Computed values

[GGA-PBEsol] SnMnAg2Se4 (I-42m): net magnetic moment = 0.60 μB per atom
[HSE] SnGeTe (P4/nmm): formation energy = 0.13 eV per atom
[GGA-PBEsol] ordered Sr0.5Ca0.5RhSn (Imma): density of states within about 0.4 eV of the Fermi level = 0.667 states/eV per atom, shear modulus (Hill average) = 29.26 GPa, Young's modulus (Hill average) = 74.67 GPa, highest zone-centre vibration of the computed cell = 203.8 cm⁻¹, energy of mixing from SrRhSn and CaRhSn in the P4/nmm structure = 5.697 meV/atom, Poisson's ratio (Hill average) = 0.276
[GGA-PBEsol] VNbB8 (C2/m) (remark: doubtful: it relaxed to a cell whose proportions differ from the given one's by over 8%): volume = 8.4 Å³ per atom
[GGA-PBEsol] SrBa2NSb (P4/mmm), lattice fixed to that of Ba2SrNBi (remark: without LO-TO splitting): highest zone-center phonon frequency = 135 cm⁻¹
[rev-vdW-DF2] Sc2Se3 (P-3m1): bulk modulus = 34 GPa
[HSEsol] HfBaAs2O8 (C2/m), pressurized to 4 GPa: calculated smallest direct gap = 5.980 eV
[r²SCAN] Hf3N4 (C2/m): lowest optical phonon at the zone centre (negative if imaginary) = 84.29 cm⁻¹, mean electronic relative permittivity = 8.543, long-wavelength refractive index (mean over directions) = 2.923
[GGA-PBEsol] LaSeO3Cl (P21/m): static dielectric constant = 9.4
[HSE03] Co3In2Ge2 (Immm): volume = 14.8 Å³ per atom
[MACE-MPA-0 (machine-learned potential)] LaNbS4 (I41/a) (remark: doubtful: the cell is unstable against strain in DFT): elastic constant C11 = 92.95 GPa, elastic constant C12 = 52.32 GPa, elastic constant C13 = 46.03 GPa, elastic constant C33 = 87.80 GPa, elastic constant C44 = 9.94 GPa
[r²SCAN] wolframite-type ScTaO4 (P2/c), -1% uniaxial strain along [010]: static dielectric constant = 22.2
[GGA-PBEsol] Al2B2P3As (P3m1), +4.5% shear strain between [0001] and [11-20] (remark: without LO-TO splitting): highest zone-center phonon frequency = 710 cm⁻¹
[HSE] Ga3AsSb2 (Imm2): calculated smallest direct gap = 0.757 eV
[MACE-MPA-0 (machine-learned potential)] Cd6STe5 (C2/m): volume = 27.7 Å³ per atom
[rVV10] ordered WSe1.5Te0.5 (P-6m2) (remark: without LO-TO splitting): highest zone-center phonon frequency = 284 cm⁻¹
[TM] ordered W0.5Mo0.5Si2C3 (P3m1): volume = 11.1 Å³ per atom
[r²SCAN] PNO (I212121), -0.8% uniaxial deformation along [100]: lattice constant a = 4.410 Å, lattice constant b = 4.760 Å, lattice constant c = 7.048 Å, density = 2.738 g/cm³, mean distance to the nearest neighbour = 1.574 Å, shortest distance from P to its first shell of neighbours = 1.564 Å
[r²SCAN] BSi2Sb (I-42d) (remark: without LO-TO splitting): highest zone-center phonon frequency = 708 cm⁻¹
[HISS] Pd2ScYMg (I-4m2): density of states within about 0.2 eV of the Fermi level = 0.574 states/eV per atom
[GGA-PBEsol] Ga2InAsSb2 (P3m1), under biaxial strain of -1.2% in the (0001) plane: density of states within about 0.2 eV of the Fermi level = 0.091 states/eV per atom, energy relative to the unstrained cell = 2.806 meV/atom, mean in-plane stress, positive in tension = -1.281 GPa
[HSE] HfSnGe2O8 (Cmm2): calculated smallest direct gap = 3.744 eV
[WC] VRuCuAu (Pmmm) (remark: doubtful): mean Fermi velocity = 2.840 10⁵ m/s
[PBEsol+SOC] HfAu3S4 (P-43m): density of states within about 0.2 eV of the Fermi level = 0.757 states/eV per atom